Task: estimate the RPBE//rev-vdW-DF2 result for adsorbed PF3 on Rh(111) (remark: the same calculation in rev-vdW-DF2 missed its lab check).
Answer: adsorption energy (negative if bound) -1.20 eV and formation energy (against HF(g), PH3(g) and H2(g)) -2.21 eV

Q: What does ωB97M-V//r2SCAN+rVV10 give for bare Si(111)-(2×2) with adatoms and rest atoms, with adsorbed HCl (coverage 0.65 × 10¹⁴ cm⁻², molecular state) (remark: the same calculation in r2SCAN+rVV10 missed its lab check; at best metastable, as a reacted form is lower in r2SCAN+rVV10)?
A: The adsorption energy (negative if bound) is -0.26 eV.

Task: estimate the ωB97M-V//r2SCAN+rVV10 result for adsorbed H2 on an isolated S-deficient MoS2 monolayer, one out of every 16 upper-face S atoms being absent (coverage 0.72 × 10¹⁴ cm⁻², molecular state) (remark: not checked against measurements; at best metastable, as a reacted form is lower in r2SCAN+rVV10).
Answer: adsorption energy (negative if bound) -0.05 eV

Q: What does HSE06-D3//r2SCAN+rVV10 give for MoO2Cl2 on hydroxylated anatase TiO2(001) with 4.7 terminal OH per nm² (coverage 0.78 × 10¹⁴ cm⁻², molecular state) (remark: not checked against measurements; distant slab atoms move, so it may depend on the cell's size; the real surface's reconstruction is left out)?
A: The adsorption energy (negative if bound) is -1.35 eV.